Q: What does PBE+D3(BJ) give for orthorhombic WMoSe₂Te₂ [#44] (uniaxial strain ε = +3% along [001])?
A: The average electron effective mass is 0.56 m_0.

Task: estimate the PBE result for orthorhombic W₃MoSe₈ [#25] (uniaxial [010] strain of +3.6%, laterally clamped) (remark: doubtful).
Answer: average electron effective mass 0.77 m_0

Q: What does LDA give for orthorhombic Li₂SiO₃ [#36] (-3.6% (001) biaxial strain)?
A: The average electron effective mass is 0.57 m_0.

Task: estimate the RPBE+D3 result for rhombohedral K₄BePAs [#160] (+2.25% shear deformation between [1-100] and [0001]).
Answer: average electron effective mass 0.30 m_0